Simulation summary

the lithium silver chloride Li2AgCl3 in Immm, orthorhombic was studied in PW91, where its calculated Eg^dir equals 3.636 eV.